Calculated properties

According to r2SCAN meta-GGA, Mg-doped Σ3 (112)[1-10] symmetric tilt grain boundary of fcc Ir (replacing Ir at the most open boundary site, coverage of one solute atom per 0.72 nm²) (remark: this method missed its lab check) has an energy of the segregated solute minus that of the solute on a substitutional site in bulk Ir of -0.07 eV.
According to HISS, the N_O defect in a-Ga-Zn-O (Ga/Zn = 5/1) (remark: a learned potential made the glass; not checked against measurements, and a related check on crystals missed) has a σ of ε(+1/-1) over sites of 0.30 eV and a SD over sites of the (+1/-1) CTL above the VBM of 0.31 eV.
At the PBEsol on HSE06 geometries level, Re on the Si site in 4H-SiC [P63mc] (4H polytype, charge 0, spin 1/2, on the hexagonal site of Si, about Cs symmetry, nucleus: Si with 4 C at 1.86 to 1.89 Å, 3.11 Å from the atom with the most spin) (remark: a mean over unlike nuclei or directions; the isotropic part lacks core polarization) shows an isotropic hyperfine constant a(²⁹Si) of -17.8 MHz and an A_dip(²⁹Si) (A∥ = A_iso + 2A_dip) of -3.24 MHz.
According to HSE06 on r2SCAN geometries, a Ga atom (bonded to 4 O; 3.93 Å from the defect) at an O vacancy holding two H (charge 0; as two H on metals; the missing O was bonded to 4 Zn; nearest metals Zn at 1.6 Å, Zn at 1.8 Å, Zn at 2.3 Å, Zn at 2.6 Å and Zn at 3.4 Å) in Ga-Zn-O in the amorphous phase (Ga:Zn at. ratio 1:2) (remark: such values missed their lab check; a learned potential made the glass) has a ⁷¹Ga QCC (C_Q) of 12.3 MHz.
At the rev-vdW-DF2 level, gaseous Ta(C5H15N2Si)(NtBu)(NMe2)2 (C5H15N2Si has SMILES CN(C)[N-][Si](C)(C)C) (from the crystal, s.g. P21/c, 8 f.u./primitive cell) shows a dipole moment μ of 2.84 D and a mean Ta–N bond distance of 2.055 Å.
At the DD-r2SCAN level, Re on Sn's site in rutile SnO2 [P42/mnm] (in its lowest form at each charge) (remark: not checked against measurements) shows a (+2/+1) thermodynamic transition level above the valence band edge of 2.14 eV, a dε(+2/+1)/dP, referenced to the VBM of 5 meV/GPa and a d(E_C − E_T)/dp, +2/+1 level of 49 meV/GPa.
At the r2SCAN meta-GGA level, an O atom (bonded to 3 Ga and 1 Zn at 1.93 to 2.05 Å) in non-crystalline In–Ga–Zn oxide with [In]:[Ga]:[Zn] = 1:4:1 (quenched structure 7, no defects) (remark: such values missed their lab check; a learned potential made the glass; the sign means little, as η is near 1) shows a ¹⁷O quadrupole coupling C_Q (eQV_zz/h) of 1.16 MHz and an EFG tensor asymmetry of 0.96.
At the rev-vdW-DF2 level, the band of the Si-O stretch of OH bonded to Si (mixed with the bend of OH bonded to Si; motion of the slab's own bonds; the lower in wavenumber of 2 such; one mode per cell) at the reacting site before the step Ga-O-H* + HfCl4 → Ga-O-HfCl3* + HCl (earlier: GaMe3 binds at O-H and loses Me as CH4, then H2O replaces the grafted group's Me with OH, releasing CH4 (twice)) on α-cristobalite SiO2(101) with a single-silanol density of 4.9 nm⁻² (computational cell 1.6 nm² in area) (remark: such values missed their lab check in r2SCAN+rVV10) shows a harmonic vibrational frequency of 874 cm^-1.
At the G0W0@ωB97X-D3(BJ)//ωB97X-D3(BJ) level, gaseous GaMe2(dmae) (name: (2-dimethylaminoethoxo)dimethylgallium) (remark: not checked against measurements) shows a binding energy of occupied level 2 counted down from the HOMO, degenerate levels counted once of 9.6 eV, a binding energy of occupied level 3 counted down from the HOMO, degenerate levels counted once of 9.9 eV, a binding energy of occupied level 4 counted down from the HOMO, degenerate levels counted once of 10.3 eV, a binding energy of occupied level 5 counted down from the HOMO, degenerate levels counted once of 12.1 eV, a binding energy of occupied level 6 counted down from the HOMO, degenerate levels counted once of 13.2 eV and a binding energy of occupied level 7 counted down from the HOMO, degenerate levels counted once of 13.3 eV.
According to a mean-field microkinetic model on optB88-vdW//rev-vdW-DF2 (worse than guessing on published processes), thermal ALD of ZrSi2 on Si-terminated ZrSi2(021) (setting with c < a < b) by sequential exposure to ZrCl4 and then Si3H8 (doses: 10 Pa for 2 s then 100 Pa for 10 s, with 5 s purges) (remark: this model missed its lab check; some by-products' volatility is assumed) has an ALD window start temperature (temperature scan 50 to 400 °C) of 400 °C and an upper temperature limit of the ALD window (scanned from 50 to 400 °C) of 400 °C.
According to rev-vdW-DF2 on r2SCAN+rVV10 geometries, the reaction Si-O + HF → Si-F + H-O of one molecule with one Si-O bond in amorphous CaMgSi2O6 (mean over 2 typical bonds) (remark: barely checked against measurements; a learned potential made the glass; probably about 0.2 eV too low, to judge by coupled cluster on molecules; the search is unsure in glasses with a metal; many such bonds gave no path; the molecule may have easier ways to react) has a saddle-point energy (isolated molecule + pristine glass taken as zero) of 0.85 eV.
At the DFT (PBEsol) level, (Dy, F) co-doped anatase TiO2 (1 Dy_Ti + 1 F_O in 16 f.u.) (zero-stress geometry in Pm, lowest-energy atomic arrangement found, directions of the perfect anatase cell, taking a ≤ b) (remark: not checked against measurements; functionals give different space groups; includes local shifts around the defects) shows an average Ti polar off-centering along a of 0.000 Å, a polar displacement parallel to b averaged over titanium sites of 0.008 Å and an average polar shift of Ti in the c direction of 0.021 Å.
At the r2SCAN ΔSCF on HSE06 geometries level, an O atom (bonded to 2 Si at 1.60 to 1.61 Å with an angle of 150°; 3.1 Å from the defect's centre; 3.6 Å into the amorphous SiO2 from the interface at the Si face (0001) of 4H-SiC) at an O vacancy with added 2 H (charge 0; 1.0 Å into the amorphous SiO2 from the interface at the Si face (0001) of 4H-SiC) in a stack of SiO2 on the basal planes of 4H-SiC (remark: atoms' shifts narrowly missed their lab check; one small model of the interface) shows a core-level shift (CLS) of O 1s from its mean binding energy inside the pristine (defect-free) amorphous SiO2 of -0.36 eV.
According to RPBE on rescaled PBEsol geometries, a freestanding 0.68-nm-thick (111)-oriented thin film of Pt [Fm-3m] (3 atomic layers thick, top surface covered by an ordered hydrogen overlayer at 7.5 atoms nm⁻², T = 300 K, current ∥ [1-21]) (remark: not checked against measurements) has a width-normalized ballistic conductance of 13.3 G₀/nm, a Sharvin conductance per unit area of 1.49 ×10¹⁵ S/m², a per-area ballistic conductance ratio (G/A)/(G/A)_bulk of 0.728, a CRTA conductivity divided by the bulk value at identical τ of 0.624 and a G_bal/G_bal,clean along the same crystal direction of 0.866.
According to rev-vdW-DF2, the reaction chd* → cyclo[CH2CHCHCHCHCH]* + H* on Rh(111) precovered with 1.9 (MeCp) per nm² (1.57 nm² cell, chd: 1,3-cyclohexadiene) (remark: this method missed its lab check on clean surfaces' barriers; the saddle is mainly another motion than the bond's breaking) has a barrier height from the adsorbed reactant to the transition state of 0.37 eV.
At the HSE06 ΔSCF on HSE06+D3(BJ) geometries level, an O atom (bonded to 2 Si at 1.62 to 1.65 Å with an angle of 119°; 2.7 Å from the defect's centre; 6.0 Å into the amorphous SiO2 from the other interface) at an O vacancy (charge 0; 7.6 Å into the amorphous SiO2 from the interface) in a stack of amorphous SiO2 film on a monolayer of MoS2 (remark: atoms' shifts narrowly missed their lab check; one small model of the interface) shows a change in the same atom's O 1s binding energy on introducing the defect of -0.37 eV.
At the r2SCAN molecular dynamics level, the recoil ejection of RuCl from the surface of initially adsorbate-free Ru(0001) slab with Cl added at an areal density of 1.3 nm⁻² (kick along the outward normal to the group fragment of 1 Ru and 1 Cl as a whole with ligands that it shared with its neighbours, which has 9 Ru-Ru and 2 Cl-Ru bonds to the surface and whose Ru lies 1.95 Å below the highest atom, 0.76 nm² cell at 0 K, one trajectory after a recoil of 8.844 eV) shows a kinetic energy of the fragment of 1 Ru and 1 Cl along the normal (at 169.09 fs) of 0.60 eV and a kinetic energy of the fragment of 1 Ru and 1 Cl along the normal (at 245 fs) of 0.16 eV.
According to one-shot HSE06 on r2SCAN+rVV10 orbitals and geometries, a free-standing (-111) film of 6 cation layers cut from monoclinic (P21/c) HfO2 (bare, doped with 2 Dy for Hf and 1 O vacancy per 44 Å² cell, dopants in the second cation layer) (remark: not checked against measurements; includes a move of the O vacancy to the surface; the k-mesh can miss a band edge; 4f levels left out) has an E_vac − E_CBM at the surface near the dopants of 1.74 eV.
According to rev-vdW-DF2, Al(dmap)Cl2 adsorbed on Al/Cu-terminated θ-CuAl2(101) (dmap: 1-dimethylamino-2-propoxide) has a shortest Al–Cu bond length between adsorbate and surface of 2.41 Å, a nearest-neighbour distance from adsorbate Al to surface Al of 2.96 Å, a shortest O–Al bond length between adsorbate and surface of 1.84 Å, a shortest Cl–Al bond length between adsorbate and surface of 2.29 Å, a longest C–C bond in the adsorbed species of 1.53 Å and an intra-adsorbate Al–O bond length of 1.92 Å.
According to LAK on r2SCAN geometries, an O atom (bonded to 4 In; 2.59 Å from the defect) at an O vacancy holding one H (charge +1; as H on metal; the missing O was bonded to 4 In; nearest metals In at 2.3 Å, In at 2.4 Å, In at 2.5 Å, In at 2.5 Å and In at 3.0 Å) in amorphous-phase In2O3 (remark: such values missed their lab check; a learned potential made the glass) has a ¹⁷O quadrupole coupling C_Q (eQV_zz/h) of -3.04 MHz.
According to r2SCAN meta-GGA, B on Ga's site next to S on N's site in wurtzite GaN [P63mc] (charge +1) has a ⟨q_Bader⟩ over 3 N atoms at 2.1 Å from the defect centre of -1.77 e, a ⟨q_Bader⟩ over 3 Ga atoms at 2.9 Å from the defect centre of 1.55 e, a Bader atomic charge at a single Ga site (distance to defect centre: 3.0 Å) of 1.62 e, a ⟨q_Bader⟩ over 3 Ga atoms at 3.2 Å from the defect centre of 1.61 e, a ⟨q_Bader⟩ over 2 Ga atoms at 3.6 Å from the defect centre of 1.61 e and a ⟨q_Bader⟩ over 2 Ga atoms at 3.8 Å from the defect centre of 1.61 e.
At the transition-state theory on r2SCAN+rVV10 with rev-vdW-DF2's prefactor level, a Pd monomer on the bare TiN(111) surface with Ti termination (remark: this method missed its lab check on barriers; the program warned about an electronic state; the slab's magnetism may be an artefact) shows a k_hop per path along the easiest direction (T = 25 °C) of 7.7e+09 s⁻¹ and a k_hop per path along the easiest direction (T = 100 °C) of 2.2e+10 s⁻¹.
At the rev-vdW-DF2 level, the band of the Si-O stretch of O bonded to Ga and Si (mixed with the scissor of SiH2 bonded to two O; one mode per cell) at the reacting site after the step O-SiH3* + H2O → O-SiH2(OH)* + H2 (earlier: SiH3(NiPr2) binds at O-H and loses NiPr2 as HNiPr2) on amorphous InGaZnO4 surface model (OH coverage = 6.9 nm⁻²) (computational cell 1.2 nm² in area) (remark: such values missed their lab check in r2SCAN+rVV10; one small patch, and a learned potential made the glass; the product may have lower forms) shows a harmonic vibrational frequency of 955 cm^-1.
According to harmonic transition-state theory on r2SCAN+rVV10//rev-vdW-DF2, cyclo[C(CH3)(SiH)CHCHCHCH]* → cyclo[C(CH3)(Si)CHCHCHCH]* + H* on the Sc/Si-terminated ScSi(010) surface (axes c < a < b) (remark: the same calculation in rev-vdW-DF2 missed its lab check on barriers) has a log10(k_f/s⁻¹) at 200 °C of 9.0, a log10(k_f/s⁻¹) at 300 °C of 9.8, a log10(k_f/s⁻¹) at 400 °C of 10.4 and a log10(k_rev/s⁻¹) at 300 °C, per site at unit coverages of 7.8.
According to r2SCAN meta-GGA, a Zn atom (bonded to 5 O; to 4 O without the defect; 3.52 Å from the defect) at an O vacancy (charge +2; the missing O was bonded to 3 In; nearest metals In at 2.4 Å, In at 2.5 Å, In at 3.0 Å, Zn at 3.1 Å and In at 3.2 Å) in non-crystalline In–Ga–Zn oxide with [In]:[Ga]:[Zn] = 3:1:1 (remark: not checked against measurements; a learned potential made the glass; without the cell's charged background, about 0.2 eV higher per unit of positive charge; with the core hole its sign may differ) has a ΔE_B(Zn 1s, initial state) with respect to the pristine-film Zn average of -0.03 eV and an initial-state zinc 1s core-electron binding energy minus that of the same atom without the defect of -0.03 eV.
According to LAK on r2SCAN geometries, a Zn atom (neighbours O at 1.97, 1.98 and 2.01 Å; H at 1.78 Å; nearest metal Zn at 3.00 Å; 1.78 Å from the defect) at an O vacancy with one H 2.7 Å away (charge -1; as H on metal; the missing O was bonded to 3 In and 1 Zn; the metals nearest to the vacant site are In at 1.5 Å, In at 2.1 Å, Zn at 2.2 Å, In at 2.4 Å and In at 3.7 Å) in In-Zn-O in the amorphous phase (In:Zn at. ratio 2:1) (remark: such values missed their lab check; a learned potential made the glass; it may ionize in a larger cell; metals trap two of the electrons, and in HSE06 such forms are almost never as stable as charge +1) has a ⁶⁷Zn quadrupole coupling constant (C_Q) of 23.6 MHz and an EFG tensor asymmetry of 0.42.
At the HSE06 hybrid DFT level, a pair made of Ta on the Hf site and C on the O site in m-HfO2 (charge +2, spin 1/2, on the O site with 3 Hf at a mean 2.08 Å, about C1 symmetry, nucleus: O with 3 Hf at 2.05 to 2.10 Å, 2.8 Å from the atom with the most spin) shows a ¹⁷O isotropic hyperfine coupling constant of -8.28 MHz, an anisotropic part b of the ¹⁷O hyperfine interaction (A∥ = a_iso + 2b) of -3.21 MHz, a ¹⁷O quadrupolar coupling constant C_Q of -0.81 MHz, an asymmetry parameter of the electric-field-gradient (EFG) tensor of 0.65, an atomic spin population (Voronoi partitioning) of 0.020 electrons and a s-orbital spin population in the atom's PAW sphere of 0.001 electrons.
According to rev-vdW-DF2, the CO2 adsorbate on the CoAl(110) slab with mixed Al–Co termination and a pre-existing adlayer of 6.6 CO units per nm² (slab area 0.91 × 10⁻¹⁴ cm² per cell) (remark: this method missed its lab check on clean surfaces; the layer rearranges into a higher form than its reference, and a lower one may exist) has an adsorption energy E_ads (negative = bound) of -0.65 eV and a ΔE_ads relative to the clean surface (positive = weaker adsorption) of 0.25 eV.
According to HSE06-D3(BJ)//r2SCAN+rVV10, the etch step (*Ge)GeH2F + HCl(g) → *GeH + GeH2ClF(g) (HCl breaking the last Ge-Ge back bond) on H-covered Ge(111) with one adatom bound to each topmost Ge (simulation box with 1.25 nm² in-plane area) (remark: its k-points omit Γ, so the gap may be too wide) has a calculated pre-reaction bandgap of the thin slab with surface states of 1.82 eV, an energy of the highest occupied state of the initial slab, referenced to vacuum of -5.00 eV, a pre-reaction lowest unoccupied energy level of the slab with respect to vacuum of -3.18 eV, a calculated thin-slab band gap including surface states at the transition state of 1.82 eV, a calculated gap between the highest occupied and lowest unoccupied levels of the thin slab, surface states included, after the step and loss of any gaseous product of 1.82 eV and a highest occupied energy level of the slab relative to vacuum after the reaction step and removal of any gaseous product of -4.87 eV.
At the HSE06 on r2SCAN geometries level, an O atom (bonded to 3 Ga; 3.53 Å from the defect) at an O vacancy holding one H (charge +1; as H on metal; the missing O was bonded to 3 Ga; nearest metals Ga at 1.6 Å, Ga at 2.2 Å, Ga at 2.7 Å, Zn at 3.2 Å and Ga at 3.5 Å) in amorphous Ga-Zn oxide (Ga:Zn = 2:1) (remark: such values missed their lab check; a learned potential made the glass) shows a ¹⁷O quadrupole coupling C_Q (eQV_zz/h) of 4.09 MHz.
According to r2SCAN+rVV10, the etch step (*N)3SiF + HF(g) + HF(g) → (*N)2SiF2 + *NH + HF(g) (HF breaking the Si-N back bond, with a second HF as the proton's relay) on amorphous Si3N4 with NH2 and NH surface densities of 4.3 and 4.3 nm⁻² (cleavage of the 1.74 Å bond of the Si initially coordinated by F at 1.61 Å and N at 1.74, 1.74 and 1.75 Å, cell area 1.16 nm²) (remark: a proton is already shared or passed in the adsorbed state; one patch of a glass that a learned potential made; one site of one small amorphous model; the surface is metastable, as it has a lower form) has a ΔZPE‡ (relative to the adsorbed state) of 0.04 eV and a change in zero-point energy on co-adsorption of the two molecules before they react of 0.14 eV.
According to PBE0-D3(BJ)/SMD//B3LYP-D4, the aqueous cleavage of the Si-H bond of SiH(NH2)2-H (a cluster model of hydrogen-rich nitride or polysilazane) by F⁻ (associative pathway, 3 additional explicit waters, etchant concentration 1 mol/L) (remark: this method missed its lab check) has a free energy of the pre-reaction complex with respect to the isolated reactants at 25 °C of 28.4 kJ/mol, a ΔG‡(TS1) relative to separated reactants (Si–O formation + 2 H transfers, 25 °C) of 77.8 kJ/mol, a G_rel of the 1st intermediate (adduct, T = 25 °C, referenced to separated reactants) of 7.9 kJ/mol, a ΔG of TS2 vs. separated reactants (Si–F formation, 25 °C) of 64.2 kJ/mol, a ΔG of the second intermediate vs. separated reactants (adduct, 25 °C) of 36.4 kJ/mol and a ΔG(TS3, Si–H cleavage) vs. separated reactants at 25 °C of 79.6 kJ/mol.